GFN1-xTB (tight binding) run on Bi₂Se₃ (C2/m, no. 12) finished: frequency of the highest optical mode at Γ in the computed cell = 208.2 cm^-1
r2SCAN run on V₄NiGa (Cmmm, no. 65) finished: D_calc = 7.045 g/cm3, average nearest-neighbor distance ⟨d_NN⟩ = 2.541 angstrom, lattice constant a = 4.299 angstrom, lattice parameter b = 8.398 angstrom, unit-cell parameter c = 4.338 angstrom, average distance from the Ni site to its 14 nearest neighbors = 2.753 angstrom
PET-MAD-S 1.6 (machine-learned potential) run on W₃Ru (Immm, no. 71) finished: lowest optical-branch frequency at the BZ center (negative for an imaginary mode) = 118.9 cm^-1
HSE06 run on Lu₂PdAg (P4/mmm, no. 123), +0.5% uniaxial strain along [110] (remark: doubtful) finished: N(E) within ~0.2 eV of E_F = 0.514 states/eV per atom, average Fermi velocity = 7.301 10⁵ m/s